DFT results

## PtPdFe<sub>2</sub> (Pmmm)
PET-OMat-S (machine-learned potential) results
E<sub>form</sub>: -0.16 eV/atom

## In2GaPSb2 (C2/m)
DFT (PBE) results
E<sub>form</sub>: 0.03 eV/atom